1. Sc5Pd2Au (I4/mcm), Zr substituting for Sc (12-fold site), 1 in 20: PBEsol substitution energy 0.44 eV
2. Ga4Al2AsSb5 (P3m1), Sn substituting for Sb (site 3 of 5), 1 in 20: PBEsol substitution energy 0.88 eV
3. Zn3V2O8 (#64), Te_V, 1/4 substitution: PBEsol substitution energy 6.20 eV
4. BaPd3Ge (#74), Au_Pd (site 2 of 2), 1/18 substitution: HSE06 substitution energy 0.48 eV
5. MnSe (#119), Cu_Mn, 1/16 substitution: LDA (remark: doubtful: it includes the strain energy of another functional's geometry) substitution energy 0.55 eV
6. SiO2 (#15), Re_Si (site 1 of 2), 1/18 substitution: HSE06 substitution energy 7.71 eV
7. Bi2Sb2SeTe5 (C2/m), Pb substituting for Bi, 1 in 6: r²SCAN+D3(BJ) substitution energy 0.14 eV
8. Si7C2Ge5 (C2), Ga substituting for Si (site 4 of 4), 1 in 21: PBEsol substitution energy 0.48 eV
9. Hf3Ti2C5 (C2/m), Ta substituting for Ti, 1 in 6: PET-OMAD-S (machine-learned potential) substitution energy -0.33 eV
10. CdI2-type HfS2, Ir_Hf, 1/9 substitution: HSE06 (remark: doubtful: it includes the strain energy of another functional's geometry) substitution energy 5.36 eV
11. 4H-SnS2, Pb_Sn, 1/8 substitution: r²SCAN+rVV10 substitution energy 1.37 eV
12. hexagonal beta-CuCNS, Se_N, 1/8 substitution: PBEsol substitution energy 3.21 eV
13. MgCd4HgTe6 (Cm), P substituting for Te (site 1 of 6), 1 in 18: PBEsol substitution energy 1.36 eV
14. CoCuF6 (#12), Ag_Cu, 1/4 substitution: r²SCAN+rVV10 (remark: doubtful: the cells may be in different spin or electronic states, so their differences needn't come from the stated change) substitution energy 1.67 eV
15. Sc4P3Te (#194), Se_P (site 1 of 2), 1/18 substitution: r2SCAN substitution energy -0.59 eV
16. La2Zr2GeO9 (#12), F_O (site 7 of 7), 1/18 substitution: SevenNet-0 (machine-learned potential) substitution energy 0.05 eV